Calculated properties

Calculations on SrZrB2O6 [No. 148] with r²SCAN+rVV10 yield a heat of formation of -3.21 eV/atom.
With r²SCAN+rVV10, we obtain for Ta2PdS6 [No. 12] a heat of formation of -0.98 eV/atom.